* hexagonal TaNbN₂ (space group P6̄m2): PET-MAD-S 1.6 (machine-learned potential) C44 187.8 GPa, Poisson's ratio νH in the Hill approximation 0.210, longitudinal sound speed in the polycrystalline material 6.525 km/s, transverse elastic wave velocity in the polycrystal 3.955 km/s, θD from elastic constants 591.7 K
* rhombohedral MgBi₂SnO₆ (space group R3): MACE-MPA-0 (machine-learned potential) C44 37.28 GPa, Poisson's ratio νH in the Hill approximation 0.302, longitudinal sound speed in the polycrystalline material 4.182 km/s, transverse elastic wave velocity in the polycrystal 2.226 km/s, θD from elastic constants 308.8 K
* tetragonal Fe₆CoPt₅ (space group P4/mmm): EAM (force field) C44 88.78 GPa
* tetragonal TiH₂ (space group I4/mmm), same cell size and shape as ZrH₂: SevenNet-l3i5 (machine-learned potential) C44 31.69 GPa, Poisson's ratio νH in the Hill approximation 0.270, longitudinal sound speed in the polycrystalline material 5.762 km/s, transverse elastic wave velocity in the polycrystal 3.236 km/s, θD from elastic constants 509.8 K